First-principles data

At the DFT (PBEsol) level, LaCeCu2Sn2 (P-6m2) shows a cell volume per atom of 23.1 Å^3/atom.

At the MACE-MPA-0 (machine-learned potential) level, trigonal Mn₃Ni₆InGa₂ (#164) shows a cell volume per atom of 12.9 Å^3/atom.

According to DFT (PBEsol), cubic ordered InSb₀.₂₅As₀.₇₅ (#215) has a polycrystalline shear modulus in the Voigt-Reuss-Hill approximation of 24.23 GPa, a modulus of elasticity (Hill average) of 63.07 GPa, an elastic tensor component C11 of 74.44 GPa, an elastic tensor component C12 of 42.33 GPa, an elastic tensor component C44 of 31.92 GPa and a Poisson's ratio from the Hill-averaged bulk and shear moduli of 0.302.

At the DFT-LDA level, orthorhombic HfTa₂Nb₂C₅ (#44) ((001)-plane biaxial strain: +3%) shows a density of electronic states g(E) within roughly 0.2 eV on either side of the Fermi level of 0.319 states/eV per atom.

At the SevenNet-l3i5 (machine-learned potential) level, Ti2N2O (Cmc21) (+0.75% biaxial strain in the (010) plane) shows a strain energy of 0.755 meV atom⁻¹ and an average in-plane normal stress (+ tensile, − compressive) of 0.994 GPa.

At the PBE+D3(BJ) level, trigonal In₄TeSeS₂ (#156) ((0001)-plane biaxial strain: +3%) shows a cell parameter a of 4.158 Å, a lattice parameter c of 16.09 Å, a mass density of 5.032 g cm⁻³, a mean nearest-neighbour (NN) spacing of 2.676 Å, a minimum first-shell distance around S of 2.608 Å and a longest S bond length in the first coordination shell of 2.608 Å.

Experiment gives SrRuO3 (Pnma) at ambient pressure a saturation moment per atom of 0.32 μB. According to DFT (PBE), cubic monostrontium ruthenate (pressure: 2.5 GPa) (remark: doubtful) has a net spin moment of 0.31 μ_B/atom.

According to PBE+D3(BJ), monoclinic CaCdBr₄ (#10) (ε_[001] = +3%, uniaxial) has a lowest Γ-point phonon frequency excluding acoustic modes (imaginary reported as negative) of 47.20 1/cm and a direction-averaged optical dielectric constant of 3.672.